Simulation summary

1. vapor-phase conversion of MoO$_{2}$Cl$_{2}$ and CO to MoOCl$_{2}$ and CO$_{2}$ via oxygen transfer: transition-state theory with Eckart tunneling on ωB97M-V//ωB97X-D3(BJ) (remark: this method missed its lab check on rates; needs a change of spin, so may be far slower) log10 k (k in cm³ molecule⁻¹ s⁻¹, 100 °C, singlet path, high-pressure limit) -32.4, log10 k (k in cm³ molecule⁻¹ s⁻¹, 200 °C, singlet path, high-pressure limit) -28.4, log10 k (k in cm³ molecule⁻¹ s⁻¹, 300 °C, singlet path, high-pressure limit) -25.8, log10 k (k in cm³ molecule⁻¹ s⁻¹, 400 °C, singlet path, high-pressure limit) -23.9
2. gas-phase conversion of GaF$_{3}$ to Ga(HCOO)F$_{2}$ via protonolysis by HCOOH with release of HF: transition-state theory with Eckart tunneling on CCSD(T)//ωB97X-D3(BJ) (remark: the same calculation in ωB97M-V missed its lab check on rates; in ωB97M-V at 300 °C it's limited by collisions, so only an upper bound; overstated, as the saddle lies below the reactants; its basis overbinds saddles with such heavy atoms, so the barrier is probably too low) log10(k$_{∞}$/cm³ molecule⁻¹ s⁻¹) at 100 °C -9.4, log10(k$_{∞}$/cm³ molecule⁻¹ s⁻¹) at 200 °C -9.4, log10(k$_{∞}$/cm³ molecule⁻¹ s⁻¹) at 300 °C -9.4, log10(k$_{∞}$/cm³ molecule⁻¹ s⁻¹) at 400 °C -9.5
3. gas-phase reaction SiCl3(CH2CH2CH3) + SiF(OSiH3)3 → SiFCl2(CH2CH2CH3) + SiCl(OSiH3)3, second reactant: a molecular model of a fluoride; surface modeled: silica: transition-state theory with Eckart tunneling on PW6B95-D3(BJ)//ωB97X-D3(BJ) (remark: not checked against measurements) log10(k$_{∞}$/cm³ molecule⁻¹ s⁻¹) at 100 °C -39.1, log10(k$_{∞}$/cm³ molecule⁻¹ s⁻¹) at 200 °C -34.4, log10(k$_{∞}$/cm³ molecule⁻¹ s⁻¹) at 300 °C -31.2, log10(k$_{∞}$/cm³ molecule⁻¹ s⁻¹) at 400 °C -29.0
4. vapor-phase ligand metathesis of MoOCl$_{4}$ with SiH$_{2}$I$_{2}$ giving MoOCl$_{3}$I and SiH$_{2}$ClI: transition-state theory with Eckart tunneling on r2SCAN-D4//ωB97X-D3(BJ) (remark: not checked against measurements) log10(k$_{∞}$/cm³ molecule⁻¹ s⁻¹) at 100 °C -26.5, log10(k$_{∞}$/cm³ molecule⁻¹ s⁻¹) at 200 °C -24.2, log10(k$_{∞}$/cm³ molecule⁻¹ s⁻¹) at 300 °C -22.6, log10(k$_{∞}$/cm³ molecule⁻¹ s⁻¹) at 400 °C -21.5
5. gas-phase reaction HfCpCl3 + Si(OH)(CH3)(OSiH3)2 → Hf(OSi(CH3)(OSiH3)2)CpCl2 + HCl, second reactant: a molecular model of a silanol beside a methyl; surface modeled: a low-k organosilicate: transition-state theory with Eckart tunneling on PW6B95-D3(BJ)//ωB97X-D3(BJ) (remark: not checked against measurements; overstated, as the saddle lies below the reactants) log10(k$_{∞}$/cm³ molecule⁻¹ s⁻¹) at 100 °C -16.4, log10(k$_{∞}$/cm³ molecule⁻¹ s⁻¹) at 200 °C -16.7, log10(k$_{∞}$/cm³ molecule⁻¹ s⁻¹) at 300 °C -16.9, log10(k$_{∞}$/cm³ molecule⁻¹ s⁻¹) at 400 °C -17.0
6. reaction of RuF₅ with N₂H₄ to form Ru(NH₂NH)F₄ and HF in the gas phase: transition-state theory with Eckart tunneling on r2SCAN-D4//ωB97X-D3(BJ) (remark: the same calculation in ωB97M-V missed its lab check on rates; in ωB97M-V at 300 °C it's limited by collisions, so only an upper bound; needs a change of spin, so may be far slower; overstated, as the saddle lies below the reactants) log10 k at 100 °C (quartet path, high-pressure limit, k in cm³ molecule⁻¹ s⁻¹) -9.4, log10 k at 200 °C (quartet path, high-pressure limit, k in cm³ molecule⁻¹ s⁻¹) -9.3, log10 k at 300 °C (quartet path, high-pressure limit, k in cm³ molecule⁻¹ s⁻¹) -9.3, log10 k at 400 °C (quartet path, high-pressure limit, k in cm³ molecule⁻¹ s⁻¹) -9.4
7. gas-phase conversion of Nb(CH$_{3}$)$_{3}$Cl$_{2}$ to Nb(CH$_{3}$)$_{2}$Cl$_{3}$ via protonolysis by HCl with release of CH$_{4}$: transition-state theory with Eckart tunneling on PW6B95-D3(BJ)//ωB97X-D3(BJ) (remark: the same calculation in ωB97M-V missed its lab check on rates) log10(k$_{∞}$/cm³ molecule⁻¹ s⁻¹) at 100 °C -18.8, log10(k$_{∞}$/cm³ molecule⁻¹ s⁻¹) at 200 °C -17.6, log10(k$_{∞}$/cm³ molecule⁻¹ s⁻¹) at 300 °C -16.8, log10(k$_{∞}$/cm³ molecule⁻¹ s⁻¹) at 400 °C -16.2
8. gas-phase silylation Cu(dmap)2 + SiH4 → Cu(SiH3)(dmap) + Hdmap, Hdmap: 1-dimethylamino-2-propanol, dmap: 1-dimethylamino-2-propoxide: transition-state theory with Eckart tunneling on PBE0-D3(BJ)//ωB97X-D3(BJ) (remark: not checked against measurements) log10(k$_{∞}$/cm³ molecule⁻¹ s⁻¹) at 100 °C -24.2, log10(k$_{∞}$/cm³ molecule⁻¹ s⁻¹) at 200 °C -21.8, log10(k$_{∞}$/cm³ molecule⁻¹ s⁻¹) at 300 °C -20.2, log10(k$_{∞}$/cm³ molecule⁻¹ s⁻¹) at 400 °C -19.0
9. gas-phase ligand exchange Pt(MeCp)(CH3)3 + SiH2Cl2 → PtH(MeCp)(CH3)2 + SiHCl2CH3: transition-state theory with Eckart tunneling on PBE0-D3(BJ)//ωB97X-D3(BJ) (remark: not checked against measurements; part of the path wasn't followed, so the barrier may be higher) log10(k$_{∞}$/cm³ molecule⁻¹ s⁻¹) at 100 °C -35.0, log10(k$_{∞}$/cm³ molecule⁻¹ s⁻¹) at 200 °C -31.0, log10(k$_{∞}$/cm³ molecule⁻¹ s⁻¹) at 300 °C -28.4, log10(k$_{∞}$/cm³ molecule⁻¹ s⁻¹) at 400 °C -26.5
10. the gas-phase addition WO2Cl2 + HCl → WO(OH)Cl3: transition-state theory with Eckart tunneling on r2SCAN-D4//ωB97X-D3(BJ) (remark: not checked against measurements; part of the path wasn't followed, so the barrier may be higher; may be far slower at low pressure) log10(k$_{∞}$/cm³ molecule⁻¹ s⁻¹) at 100 °C -16.6, log10(k$_{∞}$/cm³ molecule⁻¹ s⁻¹) at 200 °C -16.0, log10(k$_{∞}$/cm³ molecule⁻¹ s⁻¹) at 300 °C -15.5, log10(k$_{∞}$/cm³ molecule⁻¹ s⁻¹) at 400 °C -15.2
11. gas-phase reaction Al(CH3CH(CH3)O)(CH3)2 + SiH(NH2)3 → AlH(CH3CH(CH3)O)(CH3) + Si(CH3)(NH2)3, second reactant: a molecular model of a hydride on nitride; surface modeled: silicon nitride: transition-state theory with Eckart tunneling on ωB97M-V//ωB97X-D3(BJ) (remark: not checked against measurements; the pair has a much lower bound form, so the molecule may stay on the site instead; another of the model's groups binds in the highest saddle, which may lie too low) log10(k$_{∞}$/cm³ molecule⁻¹ s⁻¹) at 100 °C -24.1, log10(k$_{∞}$/cm³ molecule⁻¹ s⁻¹) at 200 °C -22.8, log10(k$_{∞}$/cm³ molecule⁻¹ s⁻¹) at 300 °C -21.9, log10(k$_{∞}$/cm³ molecule⁻¹ s⁻¹) at 400 °C -21.3
12. gas-phase ligand exchange Cu(acac)2 + SiH2Cl2 → Cu(acac)Cl + SiH2ClOC(CH3)(CHC(CH3)(O)), acac: acetylacetonate: transition-state theory with Eckart tunneling on PW6B95-D3(BJ)//ωB97X-D3(BJ) (remark: not checked against measurements) log10(k$_{∞}$/cm³ molecule⁻¹ s⁻¹) at 100 °C -22.2, log10(k$_{∞}$/cm³ molecule⁻¹ s⁻¹) at 200 °C -20.9, log10(k$_{∞}$/cm³ molecule⁻¹ s⁻¹) at 300 °C -20.0, log10(k$_{∞}$/cm³ molecule⁻¹ s⁻¹) at 400 °C -19.4